1. gaseous AlCl3(PH3): PBE0-D3(BJ) dipole moment 5.55 D, HOMO energy -8.66 eV, calculated HOMO-LUMO gap 7.74 eV, zero-point energy 83.9 kJ/mol, standard entropy at 298 K 387 J/(mol K), harmonic wavenumber of the strongest infrared band 573 cm-1
2. gaseous RhF6: PBE0-D3(BJ) dipole moment 0.00 D, HOMO energy -12.22 eV, calculated HOMO-LUMO gap 4.05 eV, zero-point energy 39.0 kJ/mol, standard entropy at 298 K 351 J/(mol K)
3. Be–Si pair (neutral atoms, isolated), lowest state found, a positive value means Si is the positive end of the dipole: scalar-relativistic r2SCAN dipole moment (0.6 Å apart) 1.40 D, dipole moment (0.7 Å apart) 0.94 D, dipole moment (0.8 Å apart) 0.55 D, dipole moment (0.9 Å apart) 0.27 D, dipole moment (1 Å apart) 0.10 D, dipole moment (1.1 Å apart) -0.02 D
4. Ni–Ge pair (neutral atoms, isolated), lowest state found, a positive value means Ge is the positive end of the dipole: scalar-relativistic r2SCAN dipole moment (1.2 Å apart) 0.68 D, dipole moment (1.3 Å apart) 0.25 D, dipole moment (1.4 Å apart) 0.33 D, dipole moment (1.5 Å apart) 0.02 D, dipole moment (1.6 Å apart) -0.22 D, dipole moment (1.8 Å apart) -0.51 D
5. Mo–La pair (neutral atoms, isolated), lowest state found, a positive value means La is the positive end of the dipole: scalar-relativistic r2SCAN dipole moment (1.4 Å apart) 1.05 D, dipole moment (1.5 Å apart) 1.20 D, dipole moment (1.6 Å apart) 1.39 D, dipole moment (1.8 Å apart) 1.99 D, dipole moment (2 Å apart) 4.04 D, dipole moment (2.2 Å apart) 4.26 D
6. F–Nb pair (neutral atoms, isolated), lowest state found, a positive value means Nb is the positive end of the dipole: scalar-relativistic r2SCAN dipole moment (1.1 Å apart) -3.27 D, dipole moment (1.2 Å apart) -2.60 D, dipole moment (1.3 Å apart) -2.09 D, dipole moment (1.4 Å apart) -1.52 D, dipole moment (1.5 Å apart) -0.51 D, dipole moment (1.6 Å apart) 0.40 D
7. gaseous AlH2(Me-amd), Me-amd: N,N'-dimethylacetamidinate: ωB97X-D3(BJ) dipole moment 4.77 D
8. gaseous Hf(N(SiH3)2)(CH3O)(MeCp)(CH3): ωB97X-D3(BJ) dipole moment 2.65 D
9. gaseous MoBr2(CO)2, name: dibromodicarbonylmolybdenum: ωB97M-V without VV10//ωB97X-D3(BJ) dipole moment 0.42 D
10. gaseous Ir(SiH3)2Cp: ωB97X-D3(BJ) dipole moment 5.13 D
11. gaseous MoH(BH2O)F4: ωB97X-D3(BJ) (remark: a species has a lower, rearranged form) dipole moment 2.05 D
12. Na–Mg pair (neutral atoms, isolated), lowest state found, a positive value means Mg is the positive end of the dipole: scalar-relativistic r2SCAN dipole moment (0.8 Å apart) -1.32 D, dipole moment (0.9 Å apart) -1.58 D, dipole moment (1 Å apart) -1.76 D, dipole moment (1.1 Å apart) -1.92 D, dipole moment (1.2 Å apart) -2.08 D, dipole moment (1.3 Å apart) -2.22 D